DFT results

[r2SCAN+rVV10] non-crystalline GeS2, reaction S-S + HBr → S-Br + H-S of one molecule with one S-S bond, at one 2.06 Å bond picked as typical, with the attacked S bonded to 1 S and 1 Ge, and the leaving S to 1 S and 1 Ge at an angle of 94° to the bond, at the transition state (remark: a learned potential made the glass): Bader charge of the attacked S = -0.12 e, Bader charge of the leaving S = -0.01 e, Bader charge of the molecule's Br = -0.52 e, Bader charge of the transferred H = 0.07 e